| compound | symmetry | case | method | remark | result |
|---|---|---|---|---|---|
| InGa5P2As4 | Pm, no. 6 | - | PET-OMat-S (machine-learned potential) | - | longitudinal wave speed cL in a polycrystal 4.791 km/s; aggregate shear-wave velocity VS 2.783 km/s; θD from elastic constants 320.0 K |
| LaYBi2 | R-3m, no. 166 | neutral lithium at an interstitial site, 28-atom cell, from the pure elements | HSE06 | doubtful: it includes the strain energy of another functional's geometry | energy of formation -0.04 eV |
| WPt2Ni | I4/mmm, no. 139 | (100)-oriented surface, 3.8 Å film | HSE06 | - | WF 5.60 eV |
| ZrRhCuIn | F-43m, no. 216 | (110)-oriented surface, 9.1 Å film | HSE06 | - | density of states within about 0.2 eV of the Fermi energy 0.488 states/eV per atom |